Simulation summary

crystal  symmetry  system  method  remark  ionization potential [eV]
NbOBr2  P-1  sheet, 1 layer  DFT (LDA)  -  5.78
AgZn2GaO4  I-42m  (100) face, 12.0 Å slab  DFT-PBEsol  -  6.83
MgZn3S4  Cm  (010) face, 7.7 Å slab  DFT-PBEsol  -  6.26
HfSeHBr  R3m  sheet, layer count 3  DFT (LDA)  doubtful  6.28